First-principles data

* Mg-Pt-In compound Mg2Pt4In3 in Cmce: r2SCAN hyperbolic bandwidth 0.00 eV, absorptive part ε2 of the interband dielectric function averaged from 800 to 2500 nm 47
* SrNiPtAl5 in Imm2: r2SCAN hyperbolic bandwidth 0.00 eV, absorptive part ε2 of the interband dielectric function averaged from 800 to 2500 nm 34
* Mg-In-Sn compound Mg5In5Sn2 in C2/m: r2SCAN hyperbolic bandwidth 0.00 eV, absorptive part ε2 of the interband dielectric function averaged from 800 to 2500 nm 68
* Mg-Rh-Pd-Zn compound Mg2Rh2PdZn5 in P4/mbm: r2SCAN hyperbolic bandwidth 0.00 eV, absorptive part ε2 of the interband dielectric function averaged from 800 to 2500 nm 38
* Cu3Al in Pmmm: r2SCAN hyperbolic bandwidth 0.00 eV, absorptive part ε2 of the interband dielectric function averaged from 800 to 2500 nm 19
* Zn-In-Ga compound ZnIn14Ga in Cmmm: r2SCAN hyperbolic bandwidth 0.00 eV, absorptive part ε2 of the interband dielectric function averaged from 800 to 2500 nm 44
* Zr2Pd2Al in C2/c: r2SCAN hyperbolic bandwidth 0.00 eV, absorptive part ε2 of the interband dielectric function averaged from 800 to 2500 nm 50
* Ba-Mg-Pd compound BaMg5Pd2 in Immm: r2SCAN hyperbolic bandwidth 0.00 eV, absorptive part ε2 of the interband dielectric function averaged from 800 to 2500 nm 43
* Ca3La3Ni4 in Amm2: r2SCAN hyperbolic bandwidth 0.00 eV, absorptive part ε2 of the interband dielectric function averaged from 800 to 2500 nm 40
* ScZr2Au in P4mm: r2SCAN hyperbolic bandwidth 0.00 eV, absorptive part ε2 of the interband dielectric function averaged from 800 to 2500 nm 45
* CuHf4N3 in R-3m: r2SCAN hyperbolic bandwidth 0.00 eV, absorptive part ε2 of the interband dielectric function averaged from 800 to 2500 nm 58
* Sr2IrIn2 in C2/m: r2SCAN hyperbolic bandwidth 0.00 eV, absorptive part ε2 of the interband dielectric function averaged from 800 to 2500 nm 29